First-principles data

r2SCAN+rVV10 gives monoclinic C2H2N6 (P21/c, monoclinic) a valence-band hole effective mass at an angle of 4° to a of 1.1 m_0 and a mh* (4° from c*) of 9.0 m_0.

DFT (r2SCAN) predicts that monoclinic Na3YBi2S6 (C2/m, monoclinic) has a valence-band hole effective mass at an angle of 2° to a of 0.39 m_0, a hole eff. mass (b direction) of 0.81 m_0 and a mh* (2° from c*) of 2.1 m_0.

r2SCAN+rVV10 gives monoclinic CH4EuNaO7P2 (P21/c, monoclinic) a m* of holes at 10° from the c-axis of 31 m_0 and a mh* (10° from a*) of 39 m_0.

DFT (r2SCAN) gives tetragonal Bi2CdO2Se2 (P42/nmc, tetragonal) an in-plane (ab) hole effective mass of 0.53 m_0.

r2SCAN+rVV10 gives monoclinic C2H6Cl4STe (P21/c, monoclinic) a m* of holes at 2° from the c-axis of 4.1 m_0, a hole eff. mass (b direction) of 4.5 m_0 and a mh* (2° from a*) of 16 m_0.

r2SCAN+rVV10 predicts that monoclinic BiIn2AlS6 (C2/c, monoclinic) has a valence-band hole effective mass at an angle of 7° to a of 0.82 m_0, a mh* (7° from c*) of 1.5 m_0 and a hole eff. mass (b direction) of 2.0 m_0.

r2SCAN+U predicts that orthorhombic strontium cobaltite (SrCoO3) (C2221, orthorhombic) has an effective hole mass parallel to a of 8.4 m_0 and a hole eff. mass (b direction) of 9.7 m_0.

r2SCAN+rVV10 predicts that monoclinic Na3AgPu2Se6 (C2/m, monoclinic) has a hole eff. mass (b direction) of 1.0 m_0, an effective hole mass parallel to a of 1.9 m_0 and an out-of-plane hole effective mass (⊥ ab) of 31 m_0.

r2SCAN+rVV10 predicts that monoclinic BiHg4S2Cl5 (P21, monoclinic) has an out-of-plane hole effective mass (⊥ ab) of 1.1 m_0, a hole eff. mass (b direction) of 3.0 m_0 and an effective hole mass parallel to a of 3.0 m_0.

DFT (r2SCAN) predicts that NaLiPdF5 (C2/c) has an effective hole mass mh parallel to [101] of 0.79 m_0.

DFT (r2SCAN) gives rhombohedral Cs2Si(OH)6 (R-3, rhombohedral) an in-plane (ab) hole effective mass of 15 m_0 and a mh* (∥ c) of 17 m_0.

DFT (r2SCAN) gives orthorhombic calcium erbium sulfide (CaEr2S4) (Pnma, orthorhombic) a mh* (∥ c) of 0.36 m_0, an effective hole mass parallel to a of 1.6 m_0 and a hole eff. mass (b direction) of 2.8 m_0.